According to RPBE+D4, Mo self-diffusion in bulk Mo (remark: the same calculation in r2SCAN missed its lab check) has a migration barrier of the Mo self-interstitial of -0.01 eV.